Simulation summary

BaMn3As3 (P63/m), (10-10) surface, 15.0 Å film by DFT (PBEsol) (remark: doubtful: the cells may be in different spin or electronic states, so their differences needn't come from the stated change) => net magnetic moment 0.0 μB per atom
NiVO4 (C2/c), (110) surface, 4.5 Å film by PBEsol+SOC => largest spin moment on one atom 0.619 μB, largest orbital moment on one atom, in size 0.052 μB
CuC$_{4}$N$_{2}$H$_{4}$Cl$_{2}$, Hg at the Cu position in a sheet, 1-in-4 replacement by HSE06 hybrid DFT => ionization potential 6.8 eV
Co5Te6 (R-3), (10-11) surface, 16.2 Å film by SG4 => density of states within about 0.2 eV of the Fermi level 0.843 states/eV per atom
Ca$_{3}$Cu$_{2}$Ni$_{2}$As$_{4}$ (P$\bar{3}$m1, trigonal), neutral Ni-site vacancy, simulation box of 33 atoms by DFT (PBEsol) => density of states within about 0.4 eV of the Fermi level 0.402 states/eV per atom
ordered Mg$_{0.5}$Hg$_{0.5}$Se (Pna2$_{1}$, orthorhombic), Au at the Mg position, 1-in-8 replacement by r2SCAN meta-GGA => lattice constant a 7.456 Å, lattice constant b 8.485 Å, lattice constant c 7.027 Å, mean distance from the doped site to its 4 nearest neighbours 2.604 Å, change in volume per atom -0.291 %
Y$_{5}$HfN$_{6}$ (C2/m, monoclinic) by DFT (PBEsol) => bulk modulus 188 GPa
TaW3S7Te (P3m1), As substituting for S (site 3 of 7), 1 in 28 by rev-vdW-DF2 => density of states within about 0.4 eV of the Fermi level 0.294 states/eV per atom
K$_{2}$VBr$_{6}$ (C2/m, monoclinic), (001) surface plane, 5.9 Å thick film by r2SCAN meta-GGA => surface energy 0.1 J/m²
Ti$_{3}$Zn$_{2}$Ga (Cmmm, orthorhombic), (100) surface plane, 5.9 Å thick film by r2SCAN+SOC => density of states within about 0.2 eV of the Fermi level 1.167 states/eV per atom
Sc4IrBi2 (C2/c), Pt substituting for Ir, 1 in 4 by r2SCAN meta-GGA => lattice constant a 12.42 Å, lattice constant b 11.11 Å, lattice constant c 5.564 Å, mean distance from the doped site to its 10 nearest neighbours 2.771 Å, change in volume per atom 0.135 %
Zr$_{3}$Sn, (001)-oriented film, about 10 Å thick, with lead in place of the outermost tin by r2SCAN meta-GGA => theoretical band gap 0.0 eV
Co2Ni (I41/amd), (001) surface, 10.3 Å film by BEEF-vdW (remark: doubtful) => spin polarisation near the Fermi level -80.85 %
ordered Ga$_{0.625}$Al$_{0.375}$P$_{0.125}$As$_{0.875}$ (P1, triclinic), Se at the As position (site 6 of 7), 1-in-14 replacement by PET-MAD-S 1.6 (machine-learned potential) => substitution energy -0.3 eV
BaPd$_{2}$Sn$_{2}$ (P4/nmm, tetragonal), (100) surface plane, 9.5 Å thick film by r2SCAN meta-GGA => density of states within about 0.2 eV of the Fermi level 0.573 states/eV per atom
YZrMo$_{4}$ (F$\bar{4}$3m, cubic), neutral antisite Y on the Zr sublattice, 24 atoms per supercell, pure elements as reference by r2SCAN meta-GGA => formation energy 0.8 eV
YbTl$_{3}$ (Pm$\bar{3}$m, cubic) by SevenNet-l3i5 (machine-learned potential) => formation energy -0.3 eV per atom [experiment: formation enthalpy = -26.21 kcal/mol (AuCu3 type, 298 K, DTA)]
GaPSe$_{4}$ (P$\bar{4}$2c, tetragonal), S at the Se position, 1-in-32 replacement by TM (remark: doubtful: it includes the strain energy of another functional's geometry) => substitution energy -0.3 eV
SrPd$_{4}$Al$_{8}$ (C2/m, monoclinic), Pt at the Pd position, 1-in-8 replacement by r2SCAN meta-GGA => lattice constant a 10.41 Å, lattice constant b 8.899 Å, lattice constant c 5.413 Å, mean distance from the doped site to its 10 nearest neighbours 2.687 Å, change in volume per atom -0.077 %
Sc$_{8}$P$_{3}$S$_{4}$ (C2/m, monoclinic), neutral Sc-site vacancy (next to 3 P and 3 S), 30 atoms per supercell, pure elements as reference by DFT-LDA (remark: doubtful: it includes the strain energy of another functional's geometry) => formation energy 3.8 eV
V$_{4}$Pd$_{5}$ (I4/mmm, tetragonal), (001) surface plane, 3.7 Å thick film by r2SCAN meta-GGA => mean distance to the nearest neighbour 2.442 Å, distance between the film's outermost nuclei 1.902 Å, shortest distance between two atoms 2.275 Å
Ca$_{2}$TeCl$_{2}$ (P$\bar{3}$m1, trigonal) by DFT-LDA (remark: without LO-TO splitting) => highest zone-center phonon frequency 227 cm⁻¹
CaCuAs (P$\bar{6}$m2, hexagonal) by r2SCAN meta-GGA => volume 20 Å³ per atom
zinc-blende GaP (F-43m), Be substituting for Ga, 1 in 16 by HSE06 hybrid DFT => theoretical widest gap near the Fermi level 2.198 eV, theoretical gap between filled and empty levels 0.000 eV [experiment: undoped GaP (F-43m): band gap = 2.27 eV]